{"formula": "a-InGaZnO (In:Ga:Zn = 1:4:1)", "case": "O atom (bonded to 3 Ga; 3.82 Å from the defect) (the higher in shift of 2 such) at an O vacancy holding two H (charge 0; as two H on metals; the missing O was bonded to 2 Ga and 1 Zn; nearest metals Ga at 1.8 Å, Ga at 2.4 Å, Zn at 2.6 Å, Ga at 3.0 Å and Ga at 3.6 Å)", "xc": "DFT (r2SCAN)", "remark": "not checked against measurements; a learned potential made the glass; includes a lasting rearrangement of the glass; with the core hole its sign may differ", "initial-state O 1s binding-energy shift (relative to its element's mean in the defect-free film) [eV]": 0.69, "initial-state O 1s binding-energy shift (relative to the same atom without the defect) [eV]": 0.09}